AlInTe2 [Cm] was studied in HSEsol, where its electronic DOS in a window of about ±0.4 eV centered on the Fermi energy equals 0.186 states/eV per atom. BaSrZn4In2Ga2 [Amm2] was studied in DFT-PBEsol (remark: without LO-TO splitting), where its top zone-centre optical mode equals 191 cm-1. Within DFT-r2SCAN, NbRuAs [F-43m, no. 216] is found to have a volume per atom of 17.4 A^3/atom. Nb6IrPd [I4/mmm, no. 139] was studied in WC, where its electronic DOS in a window of about ±0.2 eV centered on the Fermi energy equals 1.050 states/eV per atom. Within DFT-PBEsol, FrPtH2 [Cmcm] is found to have a formation enthalpy of -0.30 eV atom⁻¹. Ta2Mo2CN [Pm, no. 6] was studied in DFT-PBEsol, where its electronic DOS in a window of about ±0.2 eV centered on the Fermi energy equals 0.409 states/eV per atom, its arithmetic mean of the Voigt and Reuss shear moduli equals 143.8 GPa, its aggregate Young's modulus Y (VRH) equals 368.7 GPa, its isotropically averaged Drude plasma energy equals 5.145 eV, its direction-averaged resistivity scaling figure of merit (ρ0λ) equals 11.16 10⁻¹⁶ Ω m² and its ν_VRH equals 0.282. Within DFT-r2SCAN, MgHg2SSe2 [P3m1, no. 156] is found to have a crystal density of 7.773 g cm⁻³, a mean nearest-neighbour distance of 2.759 Å, a lattice parameter a of 3.947 Å, a c of 9.747 Å and an average of the 6 shortest interatomic distances from the Hg site of 2.847 Å. PdCuZnAl [F-43m] was studied in DFT-PBEsol, where its electronic DOS in a window of about ±0.2 eV centered on the Fermi energy equals 0.273 states/eV per atom, its Fermi velocity averaged over the Fermi surface equals 11.65 10⁵ m/s, its arithmetic mean of the Voigt and Reuss shear moduli equals 38.03 GPa, its aggregate Young's modulus Y (VRH) equals 105.3 GPa, its C11 equals 164.3 GPa and its C12 equals 146.2 GPa. Within PBEsol+DMFT, Fe2Ta2TeSe5 [Pm, no. 6] (remark: not the ground state) is found to have a largest local d moment surviving at long times in the paramagnet of 2.538 μ_B and a highest instantaneous on-site magnetic moment of the d electrons of 2.743 μ_B. W3Ru [Pm-3m, no. 221] was studied in PBEsol+DMFT, where its largest local d moment surviving at long times in the paramagnet equals 0.110 μ_B, its highest instantaneous on-site magnetic moment of the d electrons equals 1.552 μ_B and its quasi-particle mass in units of the bare band mass equals 1.042. Within MACE-MPA-0 (machine-learned potential), Fe2CoPt2Ni [P4mm, no. 99] is found to have an arithmetic mean of the Voigt and Reuss shear moduli of 95.95 GPa, an aggregate Young's modulus Y (VRH) of 250.7 GPa, a C11 of 361.9 GPa, a C12 of 98.71 GPa, a C13 of 178.5 GPa and a C33 of 307.4 GPa. Within DFT-r2SCAN, AsGa3N4 [R3m, no. 160] is found to have a crystal density of 5.642 g cm⁻³, a mean nearest-neighbour distance of 1.951 Å, a lattice parameter a of 3.193 Å, a c of 34.01 Å and an average of the 4 shortest interatomic distances from the As site of 2.222 Å.